Nb2Ru3Al(110) in No. 123, 6.6 Å thin film / r2SCAN+D3(BJ)+SOC / computed band gap: 0.0 eV
α-titanium, substitutional iridium (Ir_Ti), sublattice concentration 1/36 / r2SCAN+SOC / density of states within about 0.4 eV of the Fermi level: 1.189 states/eV per atom